Calculated properties

| compound | space group | system | functional | remark | result |
|---|---|---|---|---|---|
| Nb5Ta2 | #139 | under biaxial strain of -1% in the (001) plane | GGA-PBEsol | - | DOS within ~0.2 eV of EF 1.431 states/eV per atom; elastic strain energy 3.081 meV per atom; average in-plane stress (σxx + σyy)/2 (tensile > 0) -2.559 GPa |
| GaV2C MAX phase | - | under biaxial strain of -1.2% in the (10-10) plane | r²SCAN | - | DOS within ~0.2 eV of EF 0.557 states/eV per atom; elastic strain energy 4.501 meV per atom; average in-plane stress (σxx + σyy)/2 (tensile > 0) -5.107 GPa |
| tungsten hemiboride | #140 | at 6 GPa | HSE | - | DOS within ~0.2 eV of EF 0.422 states/eV per atom |
| Ag3CuRu2 | Amm2 | +1.5% biaxial strain in the (001) plane | LDA | - | DOS within ~0.2 eV of EF 1.397 states/eV per atom; degree of spin polarisation around EF -5.74 %; maximum local spin moment 0.294 μB |
| AgY2Mg | #225 | - | OFR2 | - | DOS within ~0.2 eV of EF 1.057 states/eV per atom; ⟨vF⟩ 2.918 10⁵ m/s; energy relative to the P4/mmm phase 47.56 meV per atom |
| Ga2Al4IrCe | #123 | at 6 GPa | r²SCAN | - | DOS within ~0.2 eV of EF 0.632 states/eV per atom |
| Mg3Co2 | #164 | same cell size and shape as Co2In3 | GGA-PBEsol | - | DOS within ~0.2 eV of EF 1.287 states/eV per atom; degree of spin polarisation around EF -62.21 %; elastic tensor component C11 17.49 GPa; elastic tensor component C12 142.2 GPa; elastic tensor component C13 29.04 GPa; elastic tensor component C33 87.42 GPa |
| tetragonal CuSrO2 | - | at 2 GPa | OFR2 | - | DOS within ~0.2 eV of EF 0.174 states/eV per atom; ⟨vF⟩ 6.879 10⁵ m/s |
| Ni2PdMoGe2 | #99 | sheared by +1.8% between the [110] and [001] axes | BLYP | - | DOS within ~0.2 eV of EF 0.829 states/eV per atom |
| Sn3CdS4 | Pm-3m | on the lattice of Sn3ZnS4 | r²SCAN | - | DOS within ~0.2 eV of EF 0.134 states/eV per atom; Voigt–Reuss–Hill shear modulus 32.59 GPa; Young's modulus E in the Hill approximation 85.35 GPa; elastic tensor component C11 169.5 GPa; elastic tensor component C12 27.17 GPa; elastic tensor component C44 18.13 GPa |
| TaW2S4Te2 | #156 | - | r²SCAN+D3(BJ) | - | DOS within ~0.2 eV of EF 0.327 states/eV per atom |
| ordered Mg3Ga0.5Al0.5 | #123 | - | mBEEF | - | DOS within ~0.2 eV of EF 0.376 states/eV per atom |
| trinickel silicide | #225 | same cell size and shape as Mn3Si | AM05+SOC | - | DOS within ~0.2 eV of EF 0.689 states/eV per atom; maximum local spin moment 0.001 μB |
| Ru3W | #44 | -3% axial strain in the [001] direction | r²SCAN | - | DOS within ~0.2 eV of EF 0.772 states/eV per atom; ⟨vF⟩ 4.948 10⁵ m/s; elastic strain energy 18.89 meV per atom; axial stress under uniaxial loading (tensile positive) -14.17 GPa |
| Al4PdCo2 | #44 | - | vdW-DF-cx | - | DOS within ~0.2 eV of EF 0.507 states/eV per atom |
| CrTa3Zr2 | #166 | same cell size and shape as Zr2V3Cr | GGA-PBEsol | - | DOS within ~0.2 eV of EF 1.186 states/eV per atom |
| Mo2ZrSiC4 | #156 | under biaxial strain of +0.5% in the (11-20) plane | TM | - | DOS within ~0.2 eV of EF 0.340 states/eV per atom |
| RuHfGe | #189 | - | LDA | - | DOS within ~0.2 eV of EF 0.422 states/eV per atom |
| Cu3Au5 | #107 | - | GGA-PBEsol | - | DOS within ~0.2 eV of EF 0.276 states/eV per atom |
| NiAuIn | Imma | +1.6% uniaxial strain along [010], other dimensions held | r²SCAN | - | DOS within ~0.2 eV of EF 0.421 states/eV per atom; elastic strain energy 1.687 meV per atom; axial stress under uniaxial loading (tensile positive) 2.069 GPa |
| CuAgIr4 | #38 | +2.4% uniaxial deformation along [010], cell otherwise fixed | vdW-DF2 | - | DOS within ~0.2 eV of EF 1.269 states/eV per atom |
| TlPd2La2 | #127 | at 4.5 GPa | GGA-PBEsol | doubtful | DOS within ~0.2 eV of EF 0.531 states/eV per atom |
| TiRuCoCu | Pmmm | - | GGA-PBEsol | - | DOS within ~0.2 eV of EF 0.857 states/eV per atom; ⟨vF⟩ 3.025 10⁵ m/s; degree of spin polarisation around EF -33.36 %; maximum local spin moment 1.048 μB; magnetocrystalline anisotropy energy (MAE, easy axis positive) 0.001 meV per atom; K_MCA (> 0 for an easy axis) 0.018 MJ/m³ |
| InFeMn6O2 | #225 | under biaxial strain of -3.6% in the (001) plane | MVS | - | DOS within ~0.2 eV of EF 0.539 states/eV per atom; degree of spin polarisation around EF -39.63 %; maximum local spin moment 3.793 μB |